gas-phase dissociative ionization e⁻ + SnCpMe3 → SnCpMe2⁺ + CH3 + 2 e⁻ by PBE0-D3(BJ)//ωB97X-D3(BJ) (remark: not checked against measurements) → thermochemical threshold energy at 0 K 8.66 eV
gas-phase dissociative ionization e⁻ + Ge(iPr)Cl3 → GeCl3⁺ + iPr + 2 e⁻ by r2SCAN-D4//ωB97X-D3(BJ) (remark: not checked against measurements) → thermochemical threshold energy at 0 K 11.42 eV
gas-phase dissociative ionization e⁻ + HfEt(NMe2)2 → HfEt(NMe2) + NMe2⁺ + 2 e⁻ by r2SCAN-D4//ωB97X-D3(BJ) (remark: not checked against measurements; the spin-orbit correction may lower a closed shell slightly too much; a ground state's spin is unsure; the ion is taken intact, though it has a lower isomer) → thermochemical threshold energy at 0 K 12.53 eV
gas-phase dissociative electron attachment e⁻ + SnH3(tBu) → SnH3⁻ + tBu by ωB97M-V//ωB97X-D3(BJ) (remark: not checked against measurements) → thermochemical threshold energy at 0 K 0.63 eV
gas-phase dissociative ionization e⁻ + SiMe2(nBu) → SiMe(nBu) + CH3⁺ + 2 e⁻ by ωB97M-V//ωB97X-D3(BJ) (remark: not checked against measurements) → thermochemical threshold energy at 0 K 12.33 eV
dissociative electron capture by Zn(SiH3)2 in the gas phase giving Zn(SiH3) + SiH3⁻ by ωB97M-V//ωB97X-D3(BJ) (remark: not checked against measurements) → thermochemical threshold energy at 0 K 1.44 eV
the gas-phase ion-pair formation e⁻ + CH2FI → CHFI⁺ + H⁻ + e⁻ by B2GP-PLYP-D3(BJ)//ωB97X-D3(BJ) (remark: not checked against measurements) → thermochemical threshold energy at 0 K 11.68 eV
the gas-phase dissociative electron attachment e⁻ + BCl3(NH3) → BCl3⁻ + NH3 by r2SCAN-D4//ωB97X-D3(BJ) (remark: not checked against measurements) → thermochemical threshold energy at 0 K 0.30 eV